r2SCAN+rVV10 run on film of PtSi (101) (Pnma) on Zr5Al3C (0001) (P63/mcm) finished: ideal work of separation (W_sep) = 3.52 J/m², shortest interatomic distance across the interface = 2.42 Å, interfacial contact potential = 0.84 eV
HSE06 run on CuGaTe2 (103) (I-42d)/CuAlTe2 (103) (I-42d) junction, fit 2 (remark: not checked against measurements) finished: valence band discontinuity ΔEv (positive if higher in CuGaTe2) = 0.23 eV, conduction band discontinuity ΔEc (positive if higher in CuGaTe2) = -0.67 eV
r2SCAN+rVV10 with HSE06 band edges run on K2Se (110) (Fm-3m)/Bi2O2Se (103) (I4/mmm) junction finished: valence band discontinuity ΔEv (positive if higher in K2Se) = -0.62 eV
HSE06+SOC run on interface of Cd0.375Zn0.625Se with Mg0.4375Cd0.5625S, strained to Cd0.375Zn0.625Se (001) finished: conduction band discontinuity ΔEc (positive if higher in Mg0.4375Cd0.5625S) = 0.163 eV, valence band discontinuity ΔEv (positive if higher in Cd0.375Zn0.625Se) = 0.931 eV, theoretical bandgap of Cd0.375Zn0.625Se = 1.853 eV, theoretical bandgap of Mg0.4375Cd0.5625S = 2.946 eV
r2SCAN+rVV10 run on monolayer WSe2 on Nb(100) finished: unrelaxed separation energy per unit area = 1.432 J/m², vertical separation dz at the interface = 2.346 Å, work function Φ of the contact = 3.644 eV, vacuum level shift on adding the 2D layer = 0.402 eV
r2SCAN+rVV10 run on Cmcm Y3Ge4(001) on P21/m MoTe2(001) finished: ideal work of separation (W_sep) = 0.85 J/m², shortest interatomic distance across the interface = 2.96 Å, interfacial contact potential = -1.69 eV
r2SCAN+rVV10 with HSE06 band edges run on KPrS2 (10-14) (R-3m)/Ca4P2O (110) (I4/mmm) junction (remark: 4f levels left out) finished: valence band discontinuity ΔEv (positive if higher in KPrS2) = -1.98 eV, conduction band discontinuity ΔEc (positive if higher in KPrS2) = -0.94 eV
r2SCAN+rVV10 run on film of Pd2B (110) (Pnnm) on KAs (001) (P212121) (remark: this method failed a lab check: work of separation) finished: ideal work of separation (W_sep) = 1.35 J/m²